Calculated properties

[HSE06] Sr4Ga6O13 (Iba2): volume = 12.3 Å³ per atom